Task: estimate the DFT-r2SCAN result for O at the Σ9 (114)[1-10] symmetric tilt grain boundary in bcc W (interstitial, 2.35 solute atoms per nm²).
Answer: smallest distance between an oxygen atom and any tungsten atom 2.08 Å, oxygen solute charge by Bader partitioning -1.28 e and segregation-induced normal expansion of the grain boundary, relative to the undecorated boundary 0.12 Å